[TASK on r²SCAN geometries] InP:Pb (F-43m, [Pb] = 1.2×10²¹ cm⁻³, 6.25% of the In sublattice), periodic array of neutral dopants, at the undoped r2SCAN+rVV10 lattice, no spin-orbit coupling (remark: not checked against measurements; its carriers are neither clearly free nor bound): calculated mean energy of the majority-spin Pb s level in the gap above the valence band edge = 1.16 eV, calculated lowest energy of the majority-spin Pb s-like state in the forbidden gap, measured from the valence-band maximum = 0.94 eV, calculated top of the spin-majority Pb s states within the gap relative to the valence band maximum = 1.23 eV, majority-spin in-gap Pb s level occupation = 98 %, localisation on Pb of the majority-spin Pb s defect level in the gap = 28 %